First-principles data

Compound & Space group & System & Functional & Result \\
\hline
ordered Sn0.5Ge0.5S & R-3m & using the SnGeSe2 cell parameters & mBJ & calculated energy band gap 0.56 eV \\
ReWSe4 & P-6m2 & - & PBE+D3(BJ) & mean density of states in a window of roughly ±0.2 eV centred on E_F 0.549 states/eV per atom; degree of spin polarisation around E_F 10.96 %; max. atomic spin moment m_s 0.322 Bohr magnetons \\